Computed values

gas-phase oxygen transfer Ru(cymene) + N2O → RuO(cymene) + N2, cymene: p-cymene; PBE0-D3(BJ)//ωB97X-D3(BJ) (ωB97X-V for some structures) (remark: the same calculation in ωB97M-V missed its lab check on transition metals' reaction enthalpies); Δ_rH(298 K): -307.1 kJ mol⁻¹
SiCl₃F adsorbed on the Co/Si-terminated CoSi₂(110) surface; detailed balance with unit sticking on r2SCAN+rVV10//rev-vdW-DF2 (remark: the same calculation in rev-vdW-DF2 missed its lab check on binding energies); log10 of the desorption rate constant in s⁻¹ at 200 °C: 11.5; log10 of the desorption rate constant in s⁻¹ at 300 °C: 12.2; log10 of the desorption rate constant in s⁻¹ at 400 °C: 12.7
second transition state in the aqueous oxidation of the Si-H bond of SiH(NH2)2-H (a cluster model of hydrogen-rich nitride or polysilazane) by HO2⁻, 3 further explicit waters, etchant at 1 mol/L, multistep oxidation; at this point: H transfer; ωB97M-V/SMD//B3LYP-D4; Wiberg bond index of the Si–H bond to the leaving group: 0.84; IAO net charge q(Si) of the central atom: 1.26 e; intrinsic atomic orbital (IAO) charge of the departing hydrogen: -0.25 e
vitreous Y₂Si₂O₇, reaction Si-O + NH3 → Si-NH2 + H-O of one molecule with one Si-O bond, at one 1.61 Å bond picked for a low transition state, with the attacked Si bonded to 4 O, and the leaving O to 1 Si and 2 Y at angles of 88° and 141° to the bond; PBE0-D3(BJ) on r2SCAN+rVV10 geometries (remark: barely checked against measurements; a learned potential made the glass; other bonds change too; probably about 0.2 eV too low, to judge by coupled cluster on molecules; the search is unsure in glasses with a metal; the highest of 2 saddles; includes the molecule's move from another atom, where it may react more easily; the attacked bond doesn't fully break); barrier to reaction from the molecule's energetically most favourable state beside the bond: 1.15 eV
BeTe (space group F4̄3m, cubic), in tension along [100], other stresses relaxed; RPBE; true stress in tension at 1% strain: 0.74 GPa; true stress in tension at 2.5% strain: 1.89 GPa; true stress in tension at 5% strain: 3.82 GPa; true stress in tension at 7.5% strain: 5.76 GPa; true stress in tension at 10% strain: 7.67 GPa; true stress in tension at 12.5% strain: 9.52 GPa
ordered Hf₀.₅Zr₀.₅O₂ (space group Pc, monoclinic), Al–W complex (Al_Hf–W_Hf), an ordered alloy, in its lowest form at each charge; r2SCAN meta-GGA (remark: the supercell may bias an open shell's anisotropy; not checked against measurements); dΔE_f/dε for (001) in-plane biaxial strain (positive in tension), q = -1, ε_F = 0 at the VBM: 81 meV/%; slope of defect formation energy vs. tensile strain, uniaxial stress along [100], charge -1, Fermi level at the valence band edge: 19 meV/%
reaction of H₃PO₄ with Si(OH)F₂–OSiH₃ (model compound for SiO₂) that cleaves the Si–O linkage in aqueous solution, no further explicit waters, etchant at 1 mol/L, associative path; ωB97M-V/SMD//B3LYP-D4 (remark: this method missed its lab check); electronic energy of the product complex relative to the isolated reactants: -16.7 kJ mol⁻¹
Si(110) surface capped with one H per outermost atom and then modified by adding HCl at an areal density of 0.8 nm⁻², recoil ejection of H from the surface, kick along the outward normal to the H atom, which has 1 H-Si bond to the surface and is outermost, 1.25 nm² cell at 0 K, one trajectory after a recoil of 3.875 eV; r2SCAN molecular dynamics; restoring force on H at 2.08 fs: 2.92 eV/Å; restoring force on H at 4.75 fs: 2.47 eV/Å; restoring force on H at 8.68 fs: 0.89 eV/Å; restoring force on H at 14.18 fs: 0.39 eV/Å
amorphous hydrogenated silicon carbonitride (a-SiCN:H) containing 21 at.% hydrogen (Si₄₆N₃₂C₂₆H₂₈ model), reaction Si-H + HCl → Si-Cl + H2 of one molecule with one Si-H bond, at the bond with the lowest transition state found; PBE0-D3(BJ) on r2SCAN+rVV10 geometries (remark: barely checked against measurements; the glass is a bond-switching model; this glass's gap and easiest reactions may be those of defects; probably about 0.2 eV too low, to judge by coupled cluster on molecules); barrier to reaction from the molecule's energetically most favourable state beside the bond: 1.10 eV
gallium vacancy in the vicinity of the interface between a pseudomorphic Al₀.₂₅Ga₀.₇₅N layer and GaN(0001), 6.2 Å into the GaN from interface 1, the Ga face, (0001), of GaN against Al0.25Ga0.75N, at a site bonded to 4 N; TASK (remark: one site in one model; the defect moves or rebonds away from this site; the same calculation in HSE06 missed its lab check); Hubbard U of the defect level, U_eff, with q = +3 as the middle charge state: 0.66 eV
m-phase HfO₂(001) on an amorphous SiO₂ layer, Si atom (bonded to 4 O at 1.58 to 1.73 Å; 2.6 Å from the defect's centre; 0.7 Å into the amorphous SiO2 from the interface) at an O vacancy (charge +2; 1.9 Å into the amorphous SiO2 from the interface) in a stack; HSE06 ΔSCF (remark: atoms' shifts narrowly missed their lab check; one small model of the interface; includes a wider rearrangement of the stack; the frozen core made Si's shifts 12% too large in test molecules; not converged with the cell's size); Si 2p BE shift (reference: mean peak position inside the amorphous SiO₂, defect absent): -0.14 eV
Sn ad-cluster of 2 atoms on a freestanding MoS₂ sheet one layer thick, lacking one in 16 of its top S atoms, lowest form found, unreacted with the surface; r2SCAN+rVV10 (remark: this method missed its lab check; each separated part has a vacancy of its own; the flat form isn't level); energy gain per atom on clustering of isolated adatoms (positive if clustering is favourable): -0.33 eV; reaction energy for cluster(N) → cluster(N−1) + isolated adatom, all adsorbed: -0.67 eV
clean Ru(0001) surface, band of the antisymmetric N-C stretch of CH bonded to two C and N (mixed with the rock of CH3 bonded to C; one mode per cell) at the reacting site after the step SiH3(NiPr2) → SiH3* + NiPr2*, 1.0 nm² cell; rev-vdW-DF2 (remark: the product may have lower forms); mean length of the bonds involved in the stretch: 1.476 Å
GaN (wurtzite), Mg content 16.7% and Hf content 16.7% of cation sites, (0001) film at 0% biaxial strain, one quasi-random Ga32Mg8Hf8N48 cell, lowest unconstrained path found for polarization reversal in 48 formula units; HSE06 on r2SCAN+rVV10 geometries (remark: not checked against measurements); ferroelectric switching energy barrier: 82.3 meV per formula unit
clean (100) surface of TiN, F atom (bonded to Ti of the surface; one of 3 alike) of reacted SF4 (split into FS (on Ti) and 3 × F (on Ti)), coverage 0.86 per nm²; RPBE ΔSCF on r2SCAN+rVV10 geometries (remark: its lab check passed, but had no case like this; other products may be lower); E_B(F 1s) (E_F = 0, calibrated to one experimental line): 683.81 eV
the reaction Hf(MeCp)2(NH)* → Hf(MeCp)(NH)* + (MeCp)* on Hf/N-terminated HfN(100); harmonic transition-state theory on RPBE//rev-vdW-DF2 (remark: an adsorbate's ring lies on the surface, and has nearly left its metal); log10 of the forward rate constant in s⁻¹ at 200 °C: 13.0; log10 of the forward rate constant in s⁻¹ at 300 °C: 13.1; log10 of the forward rate constant in s⁻¹ at 400 °C: 13.1